Calculated properties

## Pt2CuAl (Cmmm)
TM results
heat of formation: -0.6 eV atom⁻¹

## BeP2 (P21/c), at 5 GPa
hybrid DFT (HSE06) results
cell parameter a: 8.032 angstrom
b-axis lattice constant: 6.742 angstrom
c-axis lattice parameter: 6.929 angstrom
D_calc: 2.573 g cm⁻³
mean nearest-neighbour distance: 2.099 angstrom
minimum distance from Be to its nearest neighbors: 2.085 angstrom
observed: BeP2 (phase not stated) at ambient pressure: density = 2.49 g/cm³

## Li2MgSiS4 (I-4)
mBEEF results
remark: doubtful: it includes the strain energy of another functional's geometry
heat of formation: -1.4 eV atom⁻¹

## CoNi2Cd (P4/mmm)
DFT (PBEsol) results
heat of formation: 0.1 eV atom⁻¹

## AuHgGa2 (Cmcm)
DFT (r2SCAN) results
volume: 20 Å3/atom

## InGa3Al2As2Sb4 (P1)
hybrid DFT (HSE06) results
cell parameter a: 7.417 angstrom
b-axis lattice constant: 7.421 angstrom
c-axis lattice parameter: 7.428 angstrom
D_calc: 5.039 g cm⁻³
mean nearest-neighbour distance: 2.546 angstrom
minimum distance from Ga to its nearest neighbors: 2.457 angstrom

## CdYCu4 (F-43m)
DFT (LDA) results
heat of formation: -0.3 eV atom⁻¹

## MgTe (P-3m1)
rev-vdW-DF2 results
remark: doubtful
c-axis lattice parameter: 7.026 angstrom

## cubic BaTiO3
RPA@r2SCAN results
heat of formation: -3.4 eV atom⁻¹
observed: BaTiO3 (P4mm): formation enthalpy = -1659.8 kJ/mol (298 K)

## ZnAl4As4Te (R3m)
hybrid DFT (HSE06) results
elastic constant C33: 137.9 GPa
elastic constant C44: 34.12 GPa
isotropic Poisson ratio (VRH): 0.262
polycrystalline longitudinal elastic wave velocity vl: 5.416 km/s
polycrystalline shear wave velocity: 3.078 km/s
Debye temperature from elastic wave velocities: 353.1 K

## HgZn5STe3Se2 (Pm)
GLLB-SC results
effective mass of electrons: 0.09 m0

## LiAg3Cd2Ge2S4Se4 (C2)
PET-MAD-S 1.6 (machine-learned potential) results
volume: 24 Å3/atom

## LaScRu2O6 (R3)
HSE03 results
maximum spin magnetic moment on a single atom: 0.846 μB

## CdSnP2 (P-4m2)
DFT (PBEsol) results
remark: doubtful: it relaxed to a cell whose proportions differ from the given one's by over 8%
relative energy vs. I-42d ordering: 21.89 meV/atom

## Ti3C2N (Immm)
GFN1-xTB (tight binding) results
B0: 260 GPa

## BaLuTe2F (P4/mmm)
DFT (PBEsol) results
volume: 30 Å3/atom

## SrNbF6 (Fm-3m)
DFT (r2SCAN) results
cell parameter a: 8.787 angstrom
D_calc: 2.883 g cm⁻³
mean nearest-neighbour distance: 2.035 angstrom

## Mg4PtCu3 (P4/mmm)
SevenNet-0 (machine-learned potential) results
volume: 16 Å3/atom

## Pb2MgSbBi (Cmc21)
DFT (r2SCAN) results
remark: without LO-TO splitting
highest-frequency Γ mode without LO–TO splitting: 209 cm⁻¹

## ScInSe2 (P-3m1), on the lattice of ScInTe2
hybrid DFT (HSE06) results
calculated band-gap energy: 0.7 eV

## SnGe4Se5 (Immm), +2% uniaxial strain along [001]
DFT (PBEsol) results
strain-induced change in total energy: 2.285 meV/atom
axial stress under uniaxial loading (tensile positive): 1.667 GPa

## Y2TaNbSi2 (P-4m2)
PET-MAD-S 1.6 (machine-learned potential) results
elastic constant C11: 111.1 GPa
elastic constant C12: 118.0 GPa
elastic constant C13: 51.05 GPa
elastic constant C33: 145.7 GPa
elastic constant C44: 50.21 GPa

## La5Ag4Sn (P4/mmm)
BLYP results
volume: 30 Å3/atom

## Ni3PdPt4Pb4 (I4mm), -3% biaxial strain in the (100) plane
BLYP results
DOS within ~0.4 eV of EF: 0.729 states/eV per atom